At the PET-OMat-S (machine-learned potential) level, Ag5Cu3 (space group P4/mmm) (+1.5% uniaxial strain along [110], other dimensions held) (remark: without LO-TO splitting) shows an ω_max(Γ) of 213 cm^-1.

According to PET-OMat-S (machine-learned potential), HfTiO4 (space group P2/c) has a volume per atom of 12.9 A^3/atom.

According to PBEsol, rutile HfO2 (+2% isotropic strain within the (001) plane) has an energy relative to the unstrained structure of 11.03 meV/atom and an average in-plane stress (σxx + σyy)/2 (tensile > 0) of 7.270 GPa.

At the PBEsol level, Heusler ScPd2In (space group Fm-3m) (at the lattice parameters of TiPd2In) (remark: without LO-TO splitting) shows an ω_max(Γ) of 239 cm^-1.

At the r2SCAN+D4 level, Ga4BAs5 (space group R3m) (+1% uniaxial strain along [11-20]) shows a volume per atom of 20.8 A^3/atom.

According to r²SCAN, Hg4SSe2Te (space group P2/m) has a density of 9.618 g/cm3, a ⟨dNN⟩ of 2.863 Å, an a-axis lattice constant of 7.069 Å, a unit-cell parameter b of 4.084 Å, a c-axis lattice parameter of 7.096 Å and a conventional unit cell angle β of 109.3 °.

According to PET-OMat-S+D3(BJ) (machine-learned potential), MgZnSSe (space group R3m) (-2.4% isotropic strain within the (10-10) plane) has an energy relative to the unstrained structure of 7.676 meV/atom and an average in-plane stress (σxx + σyy)/2 (tensile > 0) of -2.280 GPa.

According to r²SCAN, Au2AsPO8 (space group C2) has a volume per atom of 14.7 A^3/atom.

At the PET-OMat-S (machine-learned potential) level, V4ZnAlN2 (space group P-6m2) shows a GH of 97.59 GPa, an E_Hill of 241.6 GPa, an elastic tensor component C11 of 278.7 GPa, an elastic tensor component C12 of 63.55 GPa, an elastic tensor component C13 of 109.9 GPa and an elastic tensor component C33 of 259.1 GPa.

At the PBEsol level, TaMo2N (space group C2/m) (on the lattice of TaV2N) shows a theoretical Eg of 0.00 eV.

According to r²SCAN, LiNaGeF6 (space group P312) has a theoretical Eg (direct) of 7.515 eV.

According to r2SCAN+D3(BJ)-ATM, GaPTe2Se2 (space group P1) (remark: doubtful: it includes the strain energy of another functional's geometry) has a formation enthalpy of -0.19 eV atom⁻¹.

According to PBEsol, Nb6AlIn2C3 (space group Cm) has a density of states within about 0.4 eV of the Fermi energy of 0.379 states/eV per atom, a GH of 113.8 GPa, an E_Hill of 281.0 GPa, a Γ-point frequency of the computational cell's topmost phonon branch of 655.1 cm^-1, a mixing energy relative to Nb2InC and Nb2AlC in the R3m structure of 8.042 meV/atom and a VRH Poisson's ratio of 0.234.

According to r2SCAN+SOC, W3TiRh2 (space group Fmm2) has a theoretical Eg of 0.00 eV.

According to r2SCAN+SOC, Mn2Ge (space group P63/mmc) has a net magnetic moment μ of 2.15 μB/atom.

According to PBEsol, La4N2Se3 (space group C2/c) has a volume per atom of 24.5 A^3/atom.